a Si2 Ti1 W1(100) slab [Pmn21] (6.0 Å film) was studied in GGA-PBEsol, where its electronic density of states near the Fermi level (within about 0.2 eV) equals 0.686 states/eV per atom.
a Pt3 Sn2(110) slab [Pnma] (8.9 Å film) was studied in GGA-PBEsol, where its electronic density of states near the Fermi level (within about 0.2 eV) equals 0.558 states/eV per atom.